* Nb<sub>4</sub>CN<sub>3</sub> (Amm2, no. 38): DFT-LDA mean density of states in a window of roughly ±0.2 eV centred on E<sub>F</sub> 0.378 states/eV per atom
* Rb<sub>2</sub>PbZnF<sub>6</sub> (rubidium lead zinc fluoride) (Fm-3m, no. 225): optB88-vdW V/N 18.0 Å^3/atom
* NbPt intermetallic (P4/mmm, no. 123): TM mean density of states in a window of roughly ±0.4 eV centred on E<sub>F</sub> 0.617 states/eV per atom
* TiNbCuAl<sub>3</sub> intermetallic (R3m, no. 160): GGA-PBEsol V/N 14.9 Å^3/atom